Simulation summary

Q: What does r2SCAN give for Sr2Rh2Al (space group C2/c)?
A: The shortest Rh–Al distance is 2.49 angstrom and the shortest Sr–Rh distance is 3.11 angstrom.

As measured, Bi2S3 (orthorhombic, Pnma) has an electronic permittivity of 10.9.
Q: What does r2SCAN+rVV10 shifted to the HSE06 gap give for rhombohedral Bi$_2$S$_3$ (bismuth trisulfide) (space group R$\bar{3}$c, No. 167)?
A: The long-wavelength refractive index is 3.41, the high-frequency dielectric constant is 11.6, the n(589 nm) is 4.32, the optical birefringence (λ → ∞) is 0.073, the birefringence at 589 nm is 0.297 and the direct optical absorption onset E$_{onset}$ at 1 μm⁻¹ is 1.83 eV.